First-principles data

PbGe9 (space group Cm); PET-OMAD-S (machine-learned potential); polycrystalline shear modulus in the Voigt-Reuss-Hill approximation 30.90 GPa; Young's modulus (Voigt–Reuss–Hill average) 78.44 GPa; ν<sub>H</sub> 0.269; longitudinal acoustic velocity (polycrystalline average) 4.085 km/s; transverse sound velocity v<sub>t</sub> of the polycrystalline aggregate 2.296 km/s; θ<sub>D</sub>^el 262.3 K
ordered Sn<sub>0.1</sub>Si<sub>0.4</sub>Ge<sub>0.5</sub> (space group R3m); MACE-MPA-0 (machine-learned potential); polycrystalline shear modulus in the Voigt-Reuss-Hill approximation 36.82 GPa; Young's modulus (Voigt–Reuss–Hill average) 94.74 GPa; elastic stiffness constant C<sub>11</sub> 126.9 GPa; elastic stiffness constant C<sub>12</sub> 48.72 GPa; elastic stiffness constant C<sub>13</sub> 42.94 GPa; elastic stiffness constant C<sub>33</sub> 142.8 GPa